Pb4Rb2O7 in P-1 / HSE06 / calculated band gap Eg 2.01 eV
Lu2Se in P63/mmc / PBEsol / calculated band gap Eg 0.00 eV
SnCa6O8 in Fm-3m / r2SCAN / calculated band gap Eg 3.89 eV
ZnAg2SiTe4 in I-4 / DD-RSH-CAM with spin-orbit coupling / calculated band gap Eg 1.55 eV